{"formula": "Y3CoAg2", "sg": "P4/mmm", "xc": "DFT-r2SCAN", "density [g/cm³]": 6.703, "mean distance to the nearest neighbour [Å]": 3.047, "lattice constant a [Å]": 3.495, "lattice constant c [Å]": 10.98, "mean distance from the Co site to its 8 nearest neighbours [Å]": 2.968}
{"formula": "rhombohedral Hf3 Se1 Te2", "sg": "R32", "xc": "DFT (LDA)", "shear modulus (Hill average) [GPa]": 72.66, "Young's modulus (Hill average) [GPa]": 183.7, "elastic constant C11 [GPa]": 181.2, "elastic constant C12 [GPa]": 80.29, "elastic constant C13 [GPa]": 108.7, "elastic constant C33 [GPa]": 233.4}
{"formula": "MoW3S7Te", "sg": "P3m1", "xc": "rVV10", "elastic constant C33 [GPa]": 57.61, "elastic constant C44 [GPa]": 14.28, "Poisson's ratio (Hill average)": 0.234}
{"formula": "tetragonal Pb4 S2 Sn1 Te3", "sg": "I4mm", "xc": "DFT-r2SCAN", "volume [Å³ per atom]": 31.6}
{"formula": "Cs2KHfOF5", "sg": "I4mm", "xc": "MS2", "remark": "doubtful: it includes the strain energy of another functional's geometry", "formation energy [eV per atom]": -3.08}
{"formula": "trigonal Cd1 S1 Sn1", "sg": "P3m1", "xc": "DFT-PBEsol", "calculated band gap [eV]": 0.00}
{"formula": "UO2Br", "sg": "Cmcm", "xc": "r2SCAN+D3(BJ)", "largest spin moment on one atom [μB]": 0.861}
{"formula": "Ge4Se3Te", "sg": "Pm", "case": "+0.8% uniaxial strain along [010]", "xc": "optPBE-vdW", "remark": "doubtful", "mean electron effective mass [electron masses]": 0.31}